- (101)-oriented alpha-cristobalite SiO2 with 4.9 Q3 Si-OH surface sites per nm², band of the rock of CH3 bonded to C (the highest in wavenumber of 3 such; one mode per cell) at the reacting site after the step O-SiMe3* + AlMe2(OiPr) → O-AlMe(OiPr)* + SiMe4 (earlier: SiMe3(NMe2) binds at O-H and loses NMe2 as HNMe2), 1.6 nm² cell: rev-vdW-DF2 (remark: such values missed their lab check in r2SCAN+rVV10; the product may have lower forms) harmonic frequency 1160 cm⁻¹